When the neutral Cu vacancy (V_Cu) (site 3 of 3) in Pd4NiCu3 in P4/mmm (32-atom cell, from the pure elements) is calculated with r²SCAN+rVV10, the defect formation enthalpy ΔH_f is 1.32 eV.
We ran revTPSS on the neutral As vacancy (V_As) (site 3 of 3) in Al6PAs5 in C2 (48-atom cell, from the pure elements) (remark: doubtful: it includes the strain energy of another functional's geometry) and found that its defect formation enthalpy ΔH_f is 3.96 eV.
We ran DFT (PBEsol) on a neutral Mo-on-Nb antisite in Nb2V5Mo5 in C2/m (36-atom cell, from the pure elements) and found that its defect formation enthalpy ΔH_f is -0.24 eV.
We ran r²SCAN+rVV10 on a neutral Au-on-Ga antisite (site 2 of 2) in Sc4AuGa3 in P4/mmm (32-atom cell, from the pure elements) (remark: doubtful) and found that its defect formation enthalpy ΔH_f is -0.56 eV.
We ran DFT (PBEsol) on the neutral Al vacancy (V_Al) (site 3 of 4) in TiTaPt2Al4 in Pmm2 (32-atom cell, from the pure elements) and found that its defect formation enthalpy ΔH_f is 2.23 eV.
When a neutral O interstitial in Re2SeTe3 in P-1 (36-atom cell, from the pure elements) is calculated with DFT (PBEsol) (remark: doubtful: it includes the strain energy of another functional's geometry), the defect formation enthalpy ΔH_f is -0.39 eV.
We ran DFT (r2SCAN) on the neutral Y vacancy (V_Y) (next to 4 S and 2 Se) in YAgSSe in Cmm2 (32-atom cell, from the pure elements) and found that its defect formation enthalpy ΔH_f is 8.12 eV.
When a neutral La vacancy (12-fold site) in La2Pd5Si2 in P4/mmm (36-atom cell, from the pure elements) is calculated with PET-OMAD-S (machine-learned potential), the defect formation enthalpy ΔH_f is 3.38 eV.
We ran DFT-LDA on the neutral S vacancy (V_S) (site 3 of 6) in CdZn7S6Te2 in P3m1 (48-atom cell, from the pure elements) (remark: doubtful: it includes the strain energy of another functional's geometry) and found that its defect formation enthalpy ΔH_f is 4.00 eV.
We ran DFT (r2SCAN) on the neutral Te vacancy (V_Te) in Zr3SSe4Te in P3m1 (36-atom cell, from the pure elements) (remark: doubtful: it includes the strain energy of another functional's geometry) and found that its defect formation enthalpy ΔH_f is 2.81 eV.
We ran hybrid DFT (HSE06) on the neutral Ru vacancy (V_Ru) (next to 8 Al) in TiRu3Al2 in P4/mmm (24-atom cell, from the pure elements) (remark: doubtful: it includes the strain energy of another functional's geometry) and found that its defect formation enthalpy ΔH_f is 1.71 eV.
We ran DFT (PBEsol) on a neutral Si-on-Pd antisite in Ca2Pd2Si in Fdd2 (30-atom cell, from the pure elements) and found that its defect formation enthalpy ΔH_f is 0.99 eV.
When a neutral Te-on-Sn antisite (site 3 of 3) in Pb3CdSn3Te7 in P1 (28-atom cell, from the pure elements) is calculated with DFT (r2SCAN), the defect formation enthalpy ΔH_f is 1.24 eV.
We ran DFT-LDA on a neutral Mg antisite on the Sb site (Mg_Sb) in Mg7Sb in P-6m2 (48-atom cell, Mg-rich) (remark: doubtful: it includes the strain energy of another functional's geometry) and found that its defect formation enthalpy ΔH_f is 0.12 eV.
We ran hybrid DFT (HSE06) on the neutral Zn vacancy (V_Zn) (site 3 of 4) in Mg3RhZn8 in Cm (36-atom cell, from the pure elements) (remark: doubtful: it includes the strain energy of another functional's geometry) and found that its defect formation enthalpy ΔH_f is 0.10 eV.
We ran hybrid DFT (HSE06) on a neutral Mo antisite on the Te site (Mo_Te) in Mo2S3Te in Pmc21 (24-atom cell, from the pure elements) (remark: doubtful: it includes the strain energy of another functional's geometry) and found that its defect formation enthalpy ΔH_f is 3.76 eV.
When the neutral P vacancy (V_P) (site 2 of 2) in Ga5N2P2Sb in Cm (30-atom cell, from the pure elements) is calculated with DFT-LDA (remark: doubtful: it includes the strain energy of another functional's geometry), the defect formation enthalpy ΔH_f is 2.57 eV.
We ran AM05 on the neutral Pd vacancy (V_Pd) (8-fold site) in Pd4CuAl3 in P4/mmm (32-atom cell, from the pure elements) (remark: doubtful: it includes the strain energy of another functional's geometry) and found that its defect formation enthalpy ΔH_f is 1.97 eV.
We ran DFT (PBEsol) on a neutral Fe vacancy (site 3 of 6) in MnFe14Ga in Cmmm (32-atom cell, from the pure elements) and found that its defect formation enthalpy ΔH_f is 1.59 eV.
When a neutral I antisite on the Mn site (I_Mn) in Rb2MnI6 in Fm-3m (36-atom cell, from the pure elements) is calculated with DFT (r2SCAN), the defect formation enthalpy ΔH_f is 3.09 eV.
We ran DFT (r2SCAN) on the neutral Fe vacancy (V_Fe) in LuFe4Al8 in I4/mmm (26-atom cell, from the pure elements) and found that its defect formation enthalpy ΔH_f is 1.98 eV.
We ran hybrid DFT (HSE06) on neutral H at an interstitial site (H_i) in ScCoSn4 in Fmmm (24-atom cell, from the pure elements) (remark: doubtful: it includes the strain energy of another functional's geometry) and found that its defect formation enthalpy ΔH_f is 0.29 eV.
We ran DFT (PBEsol) on the neutral Bi vacancy (V_Bi) (site 2 of 2) in Sc5SbBi4 in Immm (30-atom cell, from the pure elements) and found that its defect formation enthalpy ΔH_f is 2.76 eV.
When a neutral Re vacancy in LiReO3 in R3c (40-atom cell, from the pure elements) is calculated with DFT (r2SCAN) (remark: doubtful), the defect formation enthalpy ΔH_f is 0.75 eV.